Ru4Al2Si (No. 62) by r²SCAN => theoretical density 8.79 g cm⁻³, formation energy ΔE_cp relative to the most competing phases 87 meV/atom, cohesive energy of the solid 5.86 eV per atom, total DOS at the Fermi energy 0.71 per eV per atom